When the gallium/beryllium telluride (001) interface is calculated with r2SCAN, the interface energy E_int is 0.582 J/m².

When the Ru₂Si/silicon (001) interface is calculated with r2SCAN, the interface energy E_int is 0.0405 J/m².

When the PdIn/InAlP₂ (001) interface is calculated with r2SCAN, the interface energy E_int is 0.784 J/m².

We ran r2SCAN on the rhenium/germanium (001) interface and found that its interface energy E_int is 1.55 J/m².

When the lithium/gallium phosphide (001) interface is calculated with r2SCAN, the interface energy E_int is -2.53 J/m².

We ran r2SCAN on Mo2C on Si(001) and found that its interface energy E_int is 1.06 J/m².

When the Au/Rh metal–metal heterointerface is calculated with r2SCAN, the interfacial energy γ is 0.715 J/m² and the W_sep is 2.43 J/m².

We ran r2SCAN on the niobium/AlGaAs₂ (001) interface and found that its interface energy E_int is 0.368 J/m².

We ran r2SCAN on the chromium/cadmium telluride (001) interface and found that its interface energy E_int is 1.80 J/m².

We ran r2SCAN on the titanium monosilicide/zinc sulfide (110) interface and found that its interface energy E_int is 0.858 J/m².

We ran r2SCAN on CoSi2 on ZnS(001) and found that its interface energy E_int is 1.18 J/m².

When the hafnium digermanide/InGaP₂ (001) interface is calculated with r2SCAN, the interface energy E_int is -0.0749 J/m².